monoclinic MoHfN2O2 (110) (#12), 11.2 Å thick layer
functional: r2SCAN
remark: doubtful: the cells may differ in a second way, such as a distortion that only some of them made, so their differences needn't come from the stated change
computed minimum direct band gap: 1.831 eV

monoclinic LaSrI4 (001) (#15), 12.4 Å thick layer
functional: PBE
computed minimum direct band gap: 0.249 eV